Simulation summary

At the scalar-relativistic LDA level, a single gas-phase pair of neutral As and Y atoms (head-on approach along the lowest potential curve found, at the stated c.m. energy) (remark: not checked against measurements) shows an internuclear separation at closest approach for E = 1 eV of 1.848 Å, an internuclear separation at closest approach for E = 3 eV of 1.777 Å, an internuclear separation at closest approach for E = 10 eV of 1.612 Å, an internuclear separation at closest approach for E = 30 eV of 1.387 Å, an internuclear separation at closest approach for E = 100 eV of 1.106 Å and an internuclear separation at closest approach for E = 300 eV of 0.848 Å.

According to scalar-relativistic LDA, a single gas-phase pair of neutral H and Co atoms (head-on approach along the lowest potential curve found, at the stated c.m. energy) (remark: not checked against measurements) has an internuclear separation at closest approach for E = 1000 eV of 0.1545 Å and an internuclear separation at closest approach for E = 3000 eV of 0.0766 Å.

At the scalar-relativistic CCSD(T) level, a single gas-phase pair of neutral V and Ta atoms (head-on approach along the lowest potential curve found, at the stated c.m. energy) (remark: not checked against measurements; lacks spin-orbit coupling, which matters here; less sure, as one determinant describes the pair poorly) shows an internuclear separation at closest approach for E = 1 eV of 1.610 Å, an internuclear separation at closest approach for E = 3 eV of 1.545 Å and an internuclear separation at closest approach for E = 10 eV of 1.419 Å.

At the scalar-relativistic CCSD(T) level, a single gas-phase pair of neutral Fe and Os atoms (head-on approach along the lowest potential curve found, at the stated c.m. energy) (remark: not checked against measurements; lacks spin-orbit coupling, which matters here; less sure, as one determinant describes the pair poorly) shows an internuclear separation at closest approach for E = 1 eV of 1.726 Å, an internuclear separation at closest approach for E = 3 eV of 1.642 Å and an internuclear separation at closest approach for E = 10 eV of 1.465 Å.

At the scalar-relativistic Hartree-Fock level, a single gas-phase pair of neutral O and Bi atoms (head-on approach along the lowest potential curve found, at the stated c.m. energy) (remark: not checked against measurements; lacks spin-orbit coupling, which matters here) shows an internuclear separation at closest approach for E = 1 eV of 1.700 Å, an internuclear separation at closest approach for E = 3 eV of 1.591 Å, an internuclear separation at closest approach for E = 10 eV of 1.416 Å, an internuclear separation at closest approach for E = 30 eV of 1.223 Å and an internuclear separation at closest approach for E = 100 eV of 0.971 Å.

At the scalar-relativistic LDA level, a single gas-phase pair of neutral Ne and Rb atoms (head-on approach along the lowest potential curve found, at the stated c.m. energy) (remark: not checked against measurements) shows an internuclear separation at closest approach for E = 1 eV of 2.071 Å, an internuclear separation at closest approach for E = 3 eV of 1.818 Å, an internuclear separation at closest approach for E = 10 eV of 1.517 Å, an internuclear separation at closest approach for E = 30 eV of 1.214 Å, an internuclear separation at closest approach for E = 100 eV of 0.901 Å and an internuclear separation at closest approach for E = 300 eV of 0.679 Å.

According to scalar-relativistic PBE0, a single gas-phase pair of neutral Mo and Ba atoms (head-on approach along the lowest potential curve found, at the stated c.m. energy) (remark: not checked against measurements) has an internuclear separation at closest approach for E = 1000 eV of 0.713 Å and an internuclear separation at closest approach for E = 3000 eV of 0.513 Å.

According to scalar-relativistic Hartree-Fock, a single gas-phase pair of neutral H and Zr atoms (head-on approach along the lowest potential curve found, at the stated c.m. energy) (remark: not checked against measurements) has an internuclear separation at closest approach for E = 1000 eV of 0.1812 Å and an internuclear separation at closest approach for E = 3000 eV of 0.0960 Å.

At the scalar-relativistic ωB97M-V level, a single gas-phase pair of neutral Si and La atoms (head-on approach along the lowest potential curve found, at the stated c.m. energy) (remark: not checked against measurements) shows an internuclear separation at closest approach for E = 1 eV of 1.885 Å, an internuclear separation at closest approach for E = 3 eV of 1.801 Å, an internuclear separation at closest approach for E = 10 eV of 1.626 Å, an internuclear separation at closest approach for E = 30 eV of 1.402 Å, an internuclear separation at closest approach for E = 100 eV of 1.106 Å and an internuclear separation at closest approach for E = 300 eV of 0.810 Å.

According to scalar-relativistic Hartree-Fock, an isolated pair of neutral Si and Hf atoms (lowest electronic state found, head-on collision, by centre-of-mass energy) (remark: not checked against measurements; lacks spin-orbit coupling, which matters here) has an internuclear separation at closest approach for E = 1 eV of 2.001 Å, an internuclear separation at closest approach for E = 3 eV of 1.844 Å, an internuclear separation at closest approach for E = 10 eV of 1.596 Å, an internuclear separation at closest approach for E = 30 eV of 1.331 Å and an internuclear separation at closest approach for E = 100 eV of 1.046 Å.

According to scalar-relativistic Hartree-Fock, a single gas-phase pair of neutral Mg and Cl atoms (head-on approach along the lowest potential curve found, at the stated c.m. energy) (remark: not checked against measurements) has an internuclear separation at closest approach for E = 1 eV of 1.669 Å, an internuclear separation at closest approach for E = 3 eV of 1.589 Å, an internuclear separation at closest approach for E = 10 eV of 1.421 Å, an internuclear separation at closest approach for E = 30 eV of 1.184 Å, an internuclear separation at closest approach for E = 100 eV of 0.851 Å and an internuclear separation at closest approach for E = 300 eV of 0.611 Å.

According to scalar-relativistic Hartree-Fock, a single gas-phase pair of neutral Xe and Cs atoms (head-on approach along the lowest potential curve found, at the stated c.m. energy) (remark: not checked against measurements) has an internuclear separation at closest approach for E = 1 eV of 3.088 Å, an internuclear separation at closest approach for E = 3 eV of 2.684 Å, an internuclear separation at closest approach for E = 10 eV of 2.242 Å, an internuclear separation at closest approach for E = 30 eV of 1.839 Å, an internuclear separation at closest approach for E = 100 eV of 1.401 Å and an internuclear separation at closest approach for E = 300 eV of 1.058 Å.